1. trigonal gallium tin antimonide GaSnSb (P-3m1, trigonal): OFR2 volume per atom 30.6 Å³ per atom
2. rhombohedral B2 Fe1 O6 Tl1 (R-3, rhombohedral): HSE06 (remark: not the ground state) E_f -1.85 eV/atom
3. BaLuO2Cl (P4mm), on the lattice of BaLaO2Cl: HSE06 calculated direct band gap 4.682 eV
4. tetragonal lithium zinc gallium sulfide LiZn2GaS4 (I-42m, tetragonal), at 10 GPa: HSE06 volume per atom 17.6 Å³ per atom
5. trigonal H2 I1 La1 (P-3m1, trigonal), +1.8% shear strain between [11-20] and [0001]: LDA lowest optical-branch frequency at the BZ center (negative for an imaginary mode) 33.33 cm-1
6. trigonal strontium magnesium phosphide SrMg5P4 (P-3m1, trigonal): SevenNet-0+D3(BJ) (machine-learned potential) bulk modulus 64 GPa
7. rhombohedral magnesium scandium niobium oxide Mg2ScNbO6 (R3, rhombohedral): SevenNet-0 (machine-learned potential) Hill-averaged shear modulus GH 71.85 GPa, Young's modulus (Voigt–Reuss–Hill average) 186.7 GPa, second-order elastic constant C11 262.6 GPa, second-order elastic constant C12 119.1 GPa, second-order elastic constant C13 100.8 GPa, second-order elastic constant C33 235.3 GPa
8. monoclinic magnesium metaniobate (C2/m, monoclinic): N12 orientationally averaged effective hole mass (harmonic average) 2.479 m_e
9. Ag2SnSb2 (R-3m): PBEsol DOS within ~0.2 eV of EF 0.481 states/eV per atom, second-order elastic constant C11 98.71 GPa, second-order elastic constant C12 53.98 GPa, second-order elastic constant C13 67.00 GPa, second-order elastic constant C33 75.50 GPa, second-order elastic constant C44 30.95 GPa
10. orthorhombic intermetallic Ti4TaV3Mn2 (Amm2, orthorhombic), +1% uniaxial strain along [100]: PET-OMAD-S (machine-learned potential) lowest optical-branch frequency at the BZ center (negative for an imaginary mode) 22.04 cm-1
11. Cs2AgIrCl6 (P-3m1): r2SCAN orientationally averaged effective hole mass (harmonic average) 2.282 m_e
12. tetragonal B1 Cu2 Ga1 S4 (I-4, tetragonal): r2SCAN+SOC calculated direct band gap 2.191 eV